First-principles data

Cu3SbS4 (Pmn21), W substituting for Sb, 1 in 4 by DFT-HSE06 => DOS within ~0.4 eV of E_F 0.253 states/eV per atom
Fe1 Pt2 W1(110) slab (No. 123), 7.7 Å film by WC => DOS within ~0.2 eV of E_F 0.855 states/eV per atom, degree of spin polarisation around E_F -22.40 %, largest local spin magnetic moment μ_spin 3.106 Bohr magnetons
Ba7 Ca1 (No. 225), lanthanum substitutional on calcium, 1 in 4 by DFT-r2SCAN => DOS within ~0.4 eV of E_F 1.720 states/eV per atom
copper(II) hexafluorozirconate(001) slab (No. 12), 4.1 Å film by DFT-r2SCAN => ionisation energy 9.68 eV
Bi1 Br5 Sr4 (No. 12), neutral bromine-site vacancy (site 2 of 3), 30-atom cell, from the pure elements by MACE-MPA-0 (machine-learned potential) => ΔE_f 3.81 eV
Co1 Ga1 Mo1(100) slab (No. 107), 11.0 Å film by DFT-r2SCAN => magnetic moment 0.44 μB/atom
Br6 K2 U1 (No. 225) by MS-PBEl (remark: doubtful: it includes the strain energy of another functional's geometry) => formation enthalpy -1.51 eV atom⁻¹
C1 Si3(001) slab (No. 63), 5.0 Å film by DFT-r2SCAN => average nearest-neighbor distance 1.819 Å, film thickness t from the outermost nuclear positions 3.289 Å, minimum interatomic distance 1.790 Å
Y2Mo2Ge2C, (100) film, about 9 Å thick (on the ordered crystal's own axes), with Cr for the outermost Mo by DFT-PBEsol => DOS within ~0.2 eV of E_F 0.673 states/eV per atom, degree of spin polarisation around E_F 17.96 %, largest local spin magnetic moment μ_spin 2.328 Bohr magnetons
Bi2 Ca1 Sc1 (No. 166) by DFT-PBEsol => cell volume per atom 29.3 A^3/atom
Ba1 Cu1 Sc1 Se3 (No. 63), chlorine substitutional on selenium (4-fold site), 1 in 18 by DFT-r2SCAN => computed maximum bandgap in the neighbourhood of the Fermi energy 1.057 eV, computed energy gap between occupied and unoccupied states 0.000 eV
monocalcium aluminate (No. 11), rhenium substitutional on aluminum (site 1 of 2), 1 in 8 by DSH => computed energy gap between occupied and unoccupied states 4.286 eV, net spin magnetisation per cell 2 Bohr magnetons, largest local spin magnetic moment μ_spin 1.844 Bohr magnetons
Sc4Co2Cu (R-3m), (10-11) surface, 11.2 Å film by r2SCAN+rVV10 => computed electronic band gap 0.00 eV
Bi1 Ca2 Pd2, (100) film, about 8 Å thick (on the ordered crystal's own axes) by DFT-PBEsol (remark: doubtful) => DOS within ~0.2 eV of E_F 0.386 states/eV per atom
As6 La1 Y5(010) slab (No. 12), 12.3 Å film by DFT-HSE06 => DOS within ~0.2 eV of E_F 0.095 states/eV per atom
Co1 Cu2(001) slab (No. 10), 18.5 Å film by DFT-HSE06 => vacuum work function 4.83 eV
LaInPo2 (Amm2), (010) surface, 8.9 Å film by DFT-PBEsol => ionisation energy 4.42 eV
C2 Si1 W1 (No. 160), germanium substitutional on carbon (site 3 of 8), 12.5% Ge by DFT-r2SCAN => unit-cell parameter a 3.067 Å, unit cell dimension c 71.63 Å, doped-site bond distance d_avg, averaged over the 4 nearest neighbours 2.689 Å, relative change in volume per atom 5.168 %
HfZrO4 (I41md), Bi substituting for Hf, 1 in 4 by DFT-HSE06 => unit-cell parameter a 7.224 Å, unit cell dimension c 10.53 Å, doped-site bond distance d_avg, averaged over the 4 nearest neighbours 2.172 Å, relative change in volume per atom 3.137 %
Cu1 Hf1 Nb1 Si2 (No. 12), tungsten substitutional on niobium, 1 in 6 by DFT-r2SCAN => unit-cell parameter a 9.644 Å, unit cell dimension b 3.800 Å, unit cell dimension c 9.330 Å, doped-site bond distance d_avg, averaged over the 8 nearest neighbours 2.748 Å, relative change in volume per atom -0.736 %
Ti4VN4 (I4/m) by DFT-PBEsol => DOS within ~0.2 eV of E_F 0.466 states/eV per atom, G_H 164.4 GPa, Hill Young's modulus E_H 406.1 GPa, c11 496.4 GPa, c12 162.3 GPa, c13 110.8 GPa
Ag7 Au2 (No. 189), platinum substitutional on silver (11-fold site), 1 in 21 by DFT-HSE06 => DOS within ~0.4 eV of E_F 0.246 states/eV per atom
MgAuCu2 (I4/mmm), (100) surface, 7.7 Å film by DFT-HSE06 => vacuum work function 3.96 eV
Bi1 Cu1 Se3 Sr1 (No. 2), neutral antisite bismuth on the strontium sublattice, 36-atom cell by DFT-PBEsol => computed energy gap between occupied and unoccupied states 0.000 eV
Bi2 Ge3 O9 (No. 176), nickel substitutional on germanium, 1 in 6 by DFT-HSE06 => computed maximum bandgap in the neighbourhood of the Fermi energy 1.549 eV, computed energy gap between occupied and unoccupied states 1.079 eV, net spin magnetisation per cell 4 Bohr magnetons, largest local spin magnetic moment μ_spin 2.145 Bohr magnetons
Mg1 Se3 Y2(110) slab (No. 139), 11.2 Å film by mBEEF => vacuum work function 2.84 eV
Ba2Ag4Zn3Ga (C222), Li substituting for Ag (site 1 of 3), 1 in 12 by r2SCAN+SOC => DOS within ~0.4 eV of E_F 0.503 states/eV per atom
zinc gallate (No. 74), neutral zinc-site vacancy, 28-atom cell by DFT-r2SCAN (remark: doubtful) => net spin magnetisation per cell 2 Bohr magnetons
Al2TeSe4 (I4/m) by DFT-PBEsol => cell volume per atom 25.1 A^3/atom
Cr1 Ga3 Ti4(100) slab (No. 139), 10.7 Å film by AM05 => vacuum work function 4.11 eV
SnBr2 (P63/m), neutral Br interstitial, 36-atom cell by DFT-HSE06 => computed maximum bandgap in the neighbourhood of the Fermi energy 2.510 eV, computed energy gap between occupied and unoccupied states 0.000 eV, net spin magnetisation per cell 1 Bohr magnetons, largest local spin magnetic moment μ_spin 0.280 Bohr magnetons [measured: undoped SnBr2 (Pnma): band gap = 3.4 eV]
Ga4 N1 P2 Sb1(11-20) slab (No. 156), 9.5 Å film by DFT-HSE06 => computed smallest direct gap 1.347 eV